compound & space group & system & functional & remark & result \\
\hline
0.25 ML O(hcp)/Ru(0001)-(2×2) & - & surface Ru atom (bonded to O and 9 Ru, and to Cl of the adsorbate; 1.1 Å below the adsorbate-free surface's top heavy atom; one of 4 alike) beside reacted SiMeCl3 (split into CH3ClSi (on O and Ru) and 2 × Cl (on Ru)), adsorption density 0.99 nm⁻² & r2SCAN on r2SCAN+rVV10 geometries & other products may be lower & Ru Bader charge (ground state) 0.34 e; Bader charge of Ru with the core hole (hole charge included) 0.01 e; spread of initial-state Ru 3d5/2 binding-energy shifts over like sites (maximum minus minimum) 0.11 eV \\
bixbyite In$_{2}$O$_{3}$ & #206 & defect pair of a magnesium dopant on an indium site and a molybdenum dopant on an indium site, energetically preferred configuration in each charge state & DD-r2SCAN & not checked against measurements & Ω$_{rel}$ for q = +2 with E$_{F}$ at the valence-band maximum -5.8 Å3; defect relaxation volume in charge state +2 at E$_{F}$ = E$_{CBM}$ 5.5 Å3; lowest (most negative or least positive) strain derivative of the formation energy among defect orientations, (001) biaxial tension, charge state +2, Fermi level at the valence band maximum 55 meV/%; upper bound over defect orientations of the formation energy change per unit tensile biaxial strain in the (001) plane, charge +2, Fermi level at VBM 82 meV/%; rate of change of the formation energy with uniaxial-stress tensile strain along [110], q = +2, Fermi energy at the valence band edge, lowest value over orientations 19 meV/%; max ∂E$_{form}$/∂ε for [110] uniaxial stress, tension positive, maximum taken over orientations, charge state q = +2, ε$_{F}$ = VBM 31 meV/% \\
an N vacancy with added H near the interface of Si3N4 on the polar faces of GaN & - & 1.4 Å into the amorphous Si3N4 from interface 2, the N face, (000-1), of GaN against Si3N4 & DFT-HSE06 & one site in one model; the passivant doesn't stay bonded at the defect; not checked against measurements & binding energy of H relative to a free H atom (positive if bound), charge state +1 before and after binding 1.36 eV \\
5-fold site on the FeF$_{3}$(01-12) surface & - & reaction Fe* + 3 F* + HCl(g) → Fe vacancy + FeF2Cl(g) + HF(g) at a top Fe atom (originally bonded to 5 F), in-plane supercell area: 1.33 nm2 & rev-vdW-DF2//r2SCAN+rVV10 & r2SCAN+rVV10 missed its lab check on which materials etch & overall ΔE per removed atom 3.58 eV \\
Cl-terminated Si$_{0.5}$Ge$_{0.5}$(100)-(2×1) (one Cl per dimer atom) & - & N atom (in C8H24HfN4; bonded to 2 C and Hf; one of 3 alike) of reacted Hf(NMe2)4 (turned into C8H24ClHfN4 (with Cl from the slab, on Si)), adsorption density 0.82 nm⁻² & r2SCAN+rVV10 & one random arrangement of the alloy; other products may be lower & bond length d(N-C) 1.45 Å; bond length d(N-Hf) 2.05 Å; z coordinate relative to the highest non-hydrogen atom of the slab without adsorbate 2.7 Å \\
GeO$_{2}$/Ge(111) interface with a nearby oxygen vacancy & - & within a-GeO$_{2}$, 0.6 Å beyond interface 1, first shell of 2 Ge & DFT-HSE06 & one site in one model; one charge is only metastable; this method missed its lab check; includes rebonding & energy level above the valence band of germanium for a vertical change of charge state from +1 to 0 0.41 eV; lattice relaxation energy following the vertical +1 → 0 transition 1.70 eV; ΔQ between the relaxed geometries of charge states +1 and 0 23.8 amu^½ Å \\
a-InGaZnO (In:Ga:Zn = 3:1:1) & - & O atom (bonded to 1 In, 1 Ga and 1 Zn; 2.43 Å from the defect) at interstitial H (charge -1; as H on metal; nearest metals In at 1.8 Å, In at 2.0 Å, Ga at 3.2 Å, Zn at 3.3 Å and Ga at 3.5 Å) & DFT-r2SCAN & such values missed their lab check; a learned potential made the glass; usually not the lowest form at this charge & ¹⁷O quadrupole coupling C_Q (eQV_zz/h) 4.28 MHz; EFG tensor asymmetry 0.83 \\
amorphous In-Ga-O with In:Ga = 1:5 & - & Ga atom (with a share of the trapped electrons; neighbours O at 1.84, 1.86 and 1.87 Å; nearest metal In at 2.58 Å; 1.82 Å from the defect) at an O vacancy holding one H (charge -1; as H on metal; the missing O was bonded to 1 In and 2 Ga; nearest metals Ga at 1.8 Å, In at 2.1 Å, Ga at 2.1 Å, Ga at 3.4 Å and Ga at 3.6 Å) & r2SCAN ΔSCF & not checked against measurements; a learned potential made the glass; metals trap two of the electrons, and in HSE06 such forms are almost never as stable as charge +1; without the cell's charged background, about 0.2 eV higher per unit of positive charge & Ga 2p core-level shift (CLS) from the mean Ga binding energy in the pristine film -1.19 eV \\
beta-Si$_{3}$N$_{4}$ & - & defect pair of a silicon-on-nitrogen antisite defect and a silicon-on-nitrogen antisite defect, charge -1, spin 1/2, on the N site with 3 Si at a mean 1.73 Å and the N site with 3 Si at a mean 1.73 Å, about C1 symmetry, nucleus: Si with 3 N at 1.73 Å and 1 Si at 2.19 Å, 3.81 Å from the atom with the most spin & DD-PBE0 on HSE06 geometries & this charge is never the stable one; the isotropic part lacks core polarization & Fermi-contact hyperfine coupling a for silicon-29 -36.7 MHz; ²⁹Si anisotropic HFCC A$_{aniso}$ (A∥ = A$_{iso}$ + 2A_aniso) -1.83 MHz \\
amorphous In-Zn oxide (In:Zn = 1:2) & - & O atom (bonded to 2 In and 2 Zn; to 2 In and 1 Zn without the defect; 3.03 Å from the defect) at an O vacancy (charge +2; the missing O was bonded to 2 In and 2 Zn; nearest metals Zn at 1.9 Å, In at 1.9 Å, Zn at 2.0 Å, In at 2.5 Å and Zn at 3.0 Å) & DFT-r2SCAN & not checked against measurements; a learned potential made the glass; without the cell's charged background, about 0.2 eV higher per unit of positive charge; with the core hole its sign may differ & O 1s binding energy shift in the initial-state approximation, relative to the O mean in the pristine film -0.04 eV; change in the atom's initial-state O 1s binding energy on introducing the defect 0.29 eV \\
gaseous NSi2H6 & - & name: disilylaminyl radical & binary-encounter-Bethe (BEB) theory on G0W0 levels//ωB97X-D3(BJ) & not checked against measurements & total electron-impact ionization cross section Q$_{ion}$(12 eV) 0.209 Å²; total electron-impact ionization cross section Q$_{ion}$(15 eV) 1.47 Å²; total electron-impact ionization cross section Q$_{ion}$(20 eV) 4.21 Å²; total electron-impact ionization cross section Q$_{ion}$(30 eV) 7.91 Å²; total electron-impact ionization cross section Q$_{ion}$(50 eV) 10.4 Å²; total electron-impact ionization cross section Q$_{ion}$(70 eV) 10.7 Å² \\
NH$_{2}$- and H-passivated Si(100)-2×1 (one of each per dimer, NH$_{2}$ lining one side of the row and H the other) & - & C atom (bonded to 2 H, C and Al; one of 3 alike) of intact adsorbed AlEt3, adsorption density 0.85 nm⁻² & PBEsol ΔSCF on r2SCAN+rVV10 geometries & not checked against measurements & C 1s binding energy shift relative to C bonded to 2 H, C and Al in gas-phase triethylaluminum -2.12 eV \\
free-standing wurtzite (P6_3mc) AlN(0001) slab with 7 cation layers & - & 2×2 periodicity with 3 × (OH⁻ on the positive-polarization face + H⁺ on the negative-polarization face), Sc_Al doping of 1 per 33 Å² cell in the outermost cation layer at the positive-polarization face & PBEsol on r2SCAN+rVV10 geometries & not checked against measurements; includes a lasting rearrangement of the host; sensitive to the arrangement of H & doping-induced change in the vacuum level difference (positive polar surface minus negative polar surface) 0.06 eV \\
O vacancy near the interface of orthorhombic Hf$_{0.5}$Zr$_{0.5}$O$_{2}$(100) on amorphous Al$_{2}$O$_{3}$ & - & 2.1 Å into the orthorhombic Hf0.5Zr0.5O2 from interface 1, total charge +1, reaction: H in the O vacancy → the vacancy + H on a nearby anion & HISS + transition-state theory with a kT/h prefactor & one path at one site in one model; not checked against measurements & log10 of the forward rate constant (s⁻¹) from the ZPE-corrected barrier at 125 °C -27.1; log10 of the forward rate constant (s⁻¹) from the ZPE-corrected barrier at 400 °C -10.5 \\
reaction SiH3Cl* → SiH3* + Cl* on Si-terminated PtSi(011) (axes b < a < c) precovered with 6.3 Cl per nm² & - & periodic surface cell of 1.58 square nanometres & optB88-vdW//rev-vdW-DF2 & the same calculation in rev-vdW-DF2 missed its lab check on clean surfaces' barriers; the layer rearranges into a higher form than its reference, and a lower one may exist; the surface itself rearranges & reverse activation barrier from the separately adsorbed products 1.41 eV \\
heterostructure of SiO$_{2}$ on 4H-SiC with (1-100) substrate orientation & - & C atom (bonded to 1 C at 1.49 Å and 3 Si at 1.95 to 2.00 Å; bonded to the added C; 1.1 Å into the 4H-SiC from the interface) at interstitial C (charge +2; 0.9 Å into the 4H-SiC from the interface) in a stack & HSE06 ΔSCF & atoms' shifts narrowly missed their lab check; one small model of the interface; includes a wider rearrangement of the stack; atoms move off their sites & ΔBE(C 1s) vs. the interior average of defect-free 4H-SiC 2.37 eV \\
bulk SrF2 & Fm-3m & etch reaction SrF2(s) + HBr(g) → SrFBr(g) + HF(g) & ωB97M-V//r2SCAN+rVV10 & only r2SCAN+rVV10 has a lab check's verdict & overall ΔE per removed atom 4.14 eV \\
antipolar orthorhombic (Pbca) Hf0.5Zr0.5O2 with Ce on 6.25% of the cation sites & - & clamped to the polar phase's (001) plane at +3% biaxial strain, in its own lowest orientation, one quasi-random Hf15Zr15Ce2O64 cell & r2SCAN+rVV10 & - & average Bader charge of Ce 2.41 e; average Bader charge of Hf 2.73 e; average Bader charge of Zr 2.69 e; average Bader charge of O -1.35 e \\
HfO$_{2}$/Si(001) interface with a nearby oxygen vacancy & - & 6.5 Å into the amorphous HfO2 from interface 1, the upper (001) face of Si against HfO2, total charge 0, reaction: the O vacancy + H2 → 2 H on its cations & DFT-r2SCAN & one path at one site in one model; the H2 is bound to the site; not checked against measurements & FS energy referenced to the separated reactants, neutral site and gas-phase H$_{2}$ -1.31 eV \\
aqueous conversion of [Zn(CH2N5)(OH)(H2O)3] (distorted trigonal bipyramidal, singlet, ligand bound by 1 ring N) to [Zn(CH3N5)(OH)2(H2O)] (tetrahedral, singlet, ligand bound by 1 ring N, protonated at ring N) & - & balanced by liquid water; ligand, in any protonation state: 5-aminotetrazolate & LC-ωPBE-D3(BJ)/SMD//B3LYP-D4 with no outer waters & not checked against measurements & standard ΔG at 25 °C -0.9 kJ/mol \\
4H-SiC(0001), with one OH on each top Si atom & - & ordered monolayer of the silanetriol C11H27NO3Si (O-H* + R-Si(OH)3 → O-Si(OH)2R* + H2O, R = 11-aminoundecyl), 3.49 molecules per nm², 2 per cell & rev-vdW-DF2 & on the hexagonally stacked one of this polytype's two terraces; the silanes aren't cross-linked & number of gauche defects in the tails 0 per cell; mean number of surface anchoring bonds 1 per molecule; average Si–O bond length (molecule–surface) 1.65 Å \\
amorphous In-Zn-O with In:Zn = 2:1 & - & O atom (bonded to 4 In at 2.08 to 2.25 Å), defect-free, melt-quenched sample 8 & HSE06 on r2SCAN geometries & such values missed their lab check; a learned potential made the glass & ¹⁷O quadrupole coupling C_Q (eQV_zz/h) -1.76 MHz \\
a-InGaZnO (In:Ga:Zn = 4:1:1) & - & In atom (bonded to 5 O; to 6 O without the defect; 3.69 Å from the defect) at an O vacancy holding two H (charge +2; as one H on metal and a hydroxyl; the missing O was bonded to 3 In; nearest metals In at 2.1 Å, In at 2.1 Å, In at 2.2 Å, In at 3.0 Å and In at 3.5 Å) & DFT-r2SCAN & such values missed their lab check, which had only other elements; a learned potential made the glass; the structure isn't a minimum in HSE06; the sign means little, as η is near 1 & ¹¹⁵In quadrupolar coupling constant C_Q -211 MHz; EFG tensor asymmetry 0.93 \\
Pd$_{2}$Si (palladium silicide) & #189 & vacancy-mediated magnesium diffusion, on the Pd sublattice, in a pair with one Pd vacancy & RPBE on r2SCAN geometries & the same calculation in r2SCAN missed its lab check; the whole cell distorts, so it may depend on the cell's size & E$_{a}$ for diffusion at constant c$_{v}$ 1.04 eV \\